Formula	Symmetry	Theory	Remark	Highest Γ-point phonon frequency [1/cm]
hexagonal Cd3Ag3Mg2	P-6m2	PET-OMAD-S (machine-learned potential)	without LO-TO splitting	250
orthorhombic GaAlNb4	Cmmm	PET-OMat-S (machine-learned potential)	without LO-TO splitting	304
orthorhombic MnPt2Fe	Pmmm	PET-OMat-S (machine-learned potential)	not the ground state; without LO-TO splitting	236
cubic PtNiNb6	Pm-3	HSE	without LO-TO splitting	316